Simulation summary

formula	space group	functional	remark	V/N [Å^3/atom]
Cs2ThI6	#225	HSE	-	52
In4Ag7AuBi2Sb2	Cm	GGA-PBEsol	-	22
YB2C2	I4/mcm	r²SCAN	-	10
monoclinic Pt<sub>5</sub>Se<sub>2</sub>S<sub>2</sub>	Pc	r²SCAN	-	18
monoclinic Y<sub>3</sub>PSbAs	C2/m	PET-OMAD-S (machine-learned potential)	-	25
orthorhombic Eu-Ir-Pt compound EuIrPt	Imma	r²SCAN	-	19
rhombohedral Sr<sub>2</sub>RuCuO<sub>6</sub> (strontium ruthenium copper oxide)	R3	r²SCAN	doubtful: the cell isn't fully relaxed	12
Ba2Na2SeSF2	Imma	HSE	-	24